Calculated properties

Task: estimate the HSE06+D3(BJ) result for In3GaSe2S2 (R3m) (+1% biaxial strain in the (0001) plane).
Answer: minimum optical phonon frequency ω$_{min}$ at the Γ point (imaginary modes negative) 24.01 cm-1

Task: estimate the DFT-r2SCAN result for monoclinic Ni$_2$Pt$_2$Mn (C2/m, No. 12) (remark: not the ground state).
Answer: minimum optical phonon frequency ω$_{min}$ at the Γ point (imaginary modes negative) 117.2 cm-1